First-principles data

Calculations on the reaction As-Se + HF → As-F + H-Se of one molecule with one As-Se bond in amorphous As2Se3 network (at one 2.41 Å bond picked for a low transition state, with the attacked As bonded to 3 Se, and the leaving Se to 2 As at an angle of 89° to the bond, in the product) with r2SCAN+rVV10 (remark: a learned potential made the glass) yield a distance of the departing selenium atom from the attacked arsenic atom of 3.80 Å, an As···F separation of the attacked centre and the guest molecule's F of 1.79 Å, an interatomic distance between the reacting molecule's F and the migrating H of 2.49 Å and a Se(leaving)–H(transferred) distance of 1.48 Å.